First-principles data

Ti3NbFe2 (P4/mmm) / HISS / volume per atom 14.2 A^3/atom
strontium cobalt tungstate (I4/m) / DFT (r2SCAN) / net magnetization 0.30 Bohr magnetons per atom
Bi2Ge3O9 (P63/m), (0001) biaxial strain, ε = +0.5% / hybrid DFT (HSE06) / computed bandgap 4.50 eV
CdCu8 (I4/mmm) / DFT (r2SCAN) / formation enthalpy 0.04 eV/atom
CuAgGa2S3Te (Cm) / MS2 / me* 0.12 m_0
BaCoFeO8P2 (R3) / DFT (PBEsol) (remark: doubtful) / me* 3.60 m_0
Ni5Rh3 (I-4m2) / DFT (r2SCAN) (remark: doubtful) / softest optical mode frequency at q = 0 (negative if unstable) 130.3 cm-1
HfRe2S3Se2Te (Cm), (001) biaxial strain, ε = -2.4% / rev-vdW-DF2 / mh* (harmonic average over directions) 1.462 m_0 / strain energy Es 14.85 meV per atom / average in-plane stress (tensile positive) -4.947 GPa